{"formula": "rhombohedral graphite (C)", "case": "V_C⁰ center, -0.75% biaxial (0001) strain, 32-atom supercell, elemental reference states", "xc": "rev-vdW-DF2", "ΔEf [eV]": 7.84, "measured": "C (graphite, P63/mmc): vacancy formation energy = 7 eV (experimental estimate)"}
{"formula": "HfTaNbC3", "sg": "Imm2", "case": "V_Nb⁰ center, 30-atom simulation cell, with respect to the elemental phases", "xc": "PET-OMat-S (machine-learned potential)", "ΔEf [eV]": 4.80}
{"formula": "Ge3N4", "sg": "I-43d", "case": "neutral Ge interstitial, 28-atom cell, N-rich", "xc": "GGA-PBEsol", "ΔEf [eV]": 7.39}
{"formula": "PbS2", "sg": "I4/mcm", "case": "S_i⁰ center, S-rich limit, 24-atom supercell", "xc": "RPBE", "remark": "doubtful: it includes the strain energy of another functional's geometry", "ΔEf [eV]": 2.49}
{"formula": "Zr5Al2C3", "sg": "C2/m", "case": "V_C⁰ center (site 1 of 2), 30-atom simulation cell, with respect to the elemental phases", "xc": "GGA-PBEsol", "ΔEf [eV]": 2.61}
{"formula": "HfTi2C3", "sg": "P-3m1", "case": "O_i⁰ center, 24-atom simulation cell, with respect to the elemental phases", "xc": "GGA-PBE", "ΔEf [eV]": 1.42}
{"formula": "hawleyite (CdS)", "case": "H_i⁰ center, S-rich limit, 32-atom supercell", "xc": "AM05", "ΔEf [eV]": 1.91}
{"formula": "WGeSi", "sg": "I4mm", "case": "V_Ge⁰ center, 27-atom simulation cell, with respect to the elemental phases", "xc": "MACE-MPA-0 (machine-learned potential)", "ΔEf [eV]": 1.41}
{"formula": "laitakarite (Bi4Se3)", "sg": "R-3m", "case": "V_Se⁰ center (6-fold site), Se-rich limit, 28-atom supercell", "xc": "PBE+D3(BJ)", "ΔEf [eV]": 2.21}
{"formula": "YNbO4", "sg": "P21", "case": "V_O⁰ center (site 1 of 4), 24-atom simulation cell, with respect to the elemental phases", "xc": "GGA-PBEsol", "ΔEf [eV]": 5.36}
{"formula": "TaWSi4", "sg": "C2/m", "case": "V_Si⁰ center (next to 5 Si, 3 Ta and 2 W), 36-atom simulation cell, with respect to the elemental phases", "xc": "r2SCAN+SOC", "remark": "doubtful: it includes the strain energy of another functional's geometry", "ΔEf [eV]": 2.84}
{"formula": "hexagonal Laves phase ZrOs2", "case": "Zr_Os⁰ center (6-fold site), Os-rich limit, 36-atom supercell", "xc": "SevenNet-0 (machine-learned potential)", "ΔEf [eV]": 1.72}
{"formula": "SnSi3Ge4", "sg": "P3m1", "case": "F_i⁰ center, 32-atom simulation cell, with respect to the elemental phases", "xc": "LDA", "ΔEf [eV]": -2.85}
{"formula": "nitratine (NaNO3)", "case": "V_N⁰ center, 40-atom simulation cell, with respect to the elemental phases", "xc": "LDA", "remark": "doubtful: it includes the strain energy of another functional's geometry", "ΔEf [eV]": 3.46}
{"formula": "TiSnS3Se", "sg": "P3m1", "case": "neutral O interstitial, under +1.6% of biaxial strain in the (0001) plane, 24-atom cell, from the pure elements", "xc": "LDA", "remark": "doubtful: it includes the strain energy of another functional's geometry", "ΔEf [eV]": -1.73}
{"formula": "Hf3ZrO8", "sg": "I-42m", "case": "V_O⁰ center (next to 1 Hf and 1 Zr), 24-atom simulation cell, with respect to the elemental phases", "xc": "MACE-MPA-0 (machine-learned potential)", "ΔEf [eV]": 5.77}